Simulation summary

potassium osmium bromide (K₂OsBr₆) in C2/m, (110) slab, 11.7 Å thick film / mBEEF / ionization energy 5.74 eV
W2Se3Te, S substituting for Se (site 1 of 3) in a sheet, 5.56% S / HSE06 (remark: doubtful: differences from other cells or methods may come from unequal k-meshes, smearings or other settings) / ionization energy 5.44 eV
calcium titanium fluoride (CaTiF₆), film, in (001) orientation,, around 8 angstroms thick, outermost fluorine swapped out for hydrogen / LDA / ionization energy 6.97 eV
Tl2SeCl2Br4 in I4/m, (101) surface, 17.4 Å film / r2SCAN / ionization energy 6.85 eV
magnesium lead tin selenide (MgPbSnSe₃) in P3m1, (112̄0) slab, 6.2 Å thick film / PBEsol / ionization energy 4.47 eV
Cd3S2Te in Fdd2, (010) surface, 6.4 Å film / PBEsol / ionization energy 5.69 eV
lead palladium chloride (Pb₂PdCl₆) in P2₁/c, (001) slab, 8.1 Å thick film / HSE06 / ionization energy 7.56 eV
cesium rhodium nickel sulfide (Cs₂Rh₂NiS₄) in Fmmm, (110) slab, 5.1 Å thick film / HSE06 (remark: doubtful) / ionization energy 3.42 eV
CrAsSe (001) surface in P2₁3, 9.0 Å thick film / HSE06 / ionization energy 5.35 eV
SiSbSe₃ in R3̄, free-standing 2D crystal, 1L / PBEsol+D3 / ionization energy 5.20 eV
cerium sulfide (CeS₂) in P4/nmm, (100) slab, 4.0 Å thick film / HSE06 (remark: doubtful: this k-mesh is coarse for a metal) / ionization energy 7.45 eV
Cs₂CdGeTe₄ (100) surface in I4̄2m, 13.5 Å thick film / PBEsol / ionization energy 5.06 eV
orthorhombic V₂O₅ (100) surface in Pmmn, 3.5 Å thick film / SG4 / ionization energy 7.54 eV
silver cadmium aluminum selenide (AgCd₂AlSe₄) in I4̄2m, (100) slab, 6.0 Å thick film / PBEsol / ionization energy 5.75 eV
Hg₂Zn₃S₂Te₃ (010) surface in Imm2, 4.2 Å thick film / PBEsol / ionization energy 4.71 eV
magnesium zirconium titanium oxide (MgZrTiO₅) in C2/m, (001) slab, 10.2 Å thick film / rMS-RPBEl / ionization energy 5.66 eV
magnesium cadmium zinc telluride (MgCdZn₂Te₄) in R3m, (112̄0) slab, 8.8 Å thick film / HSE06 / ionization energy 5.91 eV
cadmium mercury zinc sulfide (CdHg₄ZnS₆) in Cm, (010) slab, 18.4 Å thick film / SCAN+rVV10 / ionization energy 5.98 eV
Bi₂SSe₂ (010) surface in Pnma, 8.1 Å thick film / HSE06 / ionization energy 6.02 eV
NaSbS2, (001) film, about 11 Å thick, with Li for the outermost Na / HSEsol / ionization energy 5.33 eV
magnesium carbide (MgC₂) in P4₂/mnm, (100) slab, 15.7 Å thick film / vdW-DF3-opt1 / ionization energy 6.39 eV
lead tin sulfide (Pb₄SnS₅) in R3̄m, (112̄0) slab, 6.2 Å thick film / r2SCAN / ionization energy 4.28 eV
magnesium lead selenide (Mg₃Pb₄Se₇) in C2/m, (100) slab, 8.3 Å thick film / HSE06 / ionization energy 5.41 eV
cesium mercury gallium selenide (CsHg₂GaSe₄) in I222, (001) slab, 13.7 Å thick film / HSE06 / ionization energy 6.14 eV